First-principles data

* triclinic Cu<sub>19</sub>O<sub>20</sub> (copper oxide) (P-1): r²SCAN+U+rVV10 maximum local moment m<sub>max</sub> 0.64 μ_B, J<sub>s</sub> 0.00 T, unsigned degree of spin polarisation at E<sub>F</sub> 0.00 %, energy of the lowest non-ferromagnetic order relative to the ferromagnetic state -35 meV per magnetic atom